DFT results

trigonal ThMnAs2 (P-3m1, trigonal) by DFT-r2SCAN -> net magnetization 0.00 Bohr magnetons per atom